monoclinic C7H10F6O4 (space group C2/c, monoclinic) by r²SCAN+rVV10 → mean Bader charge on carbon atoms 0.98 e, mean Bader charge on hydrogen atoms 0.18 e, mean Bader charge on oxygen atoms -1.15 e, mean Bader charge on fluorine atoms -0.68 e
RbK3(TeO3)2 (space group P321) by r2SCAN → mean Bader charge on rubidium atoms 0.85 e, mean Bader charge on potassium atoms 0.86 e, mean Bader charge on tellurium atoms 2.12 e, mean Bader charge on oxygen atoms -1.28 e
monoclinic MnMo8Nb2 (space group C2/m, monoclinic) by r2SCAN → mean Bader charge on niobium atoms 0.52 e, mean Bader charge on molybdenum atoms -0.15 e, mean Bader charge on manganese atoms 0.15 e
hexagonal AlYLa (space group P-6m2, hexagonal) by r2SCAN → mean Bader charge on lanthanum atoms 0.71 e, mean Bader charge on yttrium atoms 1.24 e, mean Bader charge on aluminum atoms -1.96 e
La3Ni4Ge4 (space group Immm) by r2SCAN → mean Bader charge on lanthanum atoms 1.53 e, mean Bader charge on nickel atoms -0.46 e, mean Bader charge on germanium atoms -0.69 e
orthorhombic PdBa2Si (space group Amm2, orthorhombic) by r2SCAN → mean Bader charge on barium atoms 1.13 e, mean Bader charge on palladium atoms -1.30 e, mean Bader charge on silicon atoms -0.96 e
hexagonal Ga3RuZr3Ge2 (space group P-62m, hexagonal) by r2SCAN → mean Bader charge on zirconium atoms 1.44 e, mean Bader charge on ruthenium atoms -1.27 e, mean Bader charge on gallium atoms -0.05 e, mean Bader charge on germanium atoms -1.46 e
hexagonal AlRhY (space group P-62m, hexagonal) by r2SCAN → mean Bader charge on yttrium atoms 1.63 e, mean Bader charge on rhodium atoms -2.64 e, mean Bader charge on aluminum atoms 1.01 e
monoclinic AgRb2ICl4 (space group C2/c, monoclinic) by r²SCAN+rVV10 → mean Bader charge on rubidium atoms 0.87 e, mean Bader charge on silver atoms 0.55 e, mean Bader charge on iodine atoms 0.35 e, mean Bader charge on chlorine atoms -0.66 e
monoclinic NiVSi (space group P21/m, monoclinic) by r2SCAN → mean Bader charge on vanadium atoms 1.08 e, mean Bader charge on nickel atoms -0.68 e, mean Bader charge on silicon atoms -0.40 e
tetragonal Ga2Mn5Si (space group I4/mmm, tetragonal) by r2SCAN → mean Bader charge on manganese atoms 0.23 e, mean Bader charge on gallium atoms -0.24 e, mean Bader charge on silicon atoms -0.65 e
monoclinic Li3SnSiO7B (space group P21/m, monoclinic) by r2SCAN → mean Bader charge on lithium atoms 0.91 e, mean Bader charge on tin atoms 2.62 e, mean Bader charge on silicon atoms 3.32 e, mean Bader charge on boron atoms 2.40 e, mean Bader charge on oxygen atoms -1.58 e